monoclinic SnPtO4 [C2/m, no. 12], sheet, 3 layers; r2SCAN+D3(BJ) (remark: doubtful); average electron effective mass 1.55 m₀
monoclinic CoAsO4 [C2/m, no. 12]; TASK; average electron effective mass 1.21 m₀